According to r2SCAN+rVV10, K3SmCl6 [R3] (remark: 4f moments left out) has a magnetic moment of 0.00 μ_B/atom.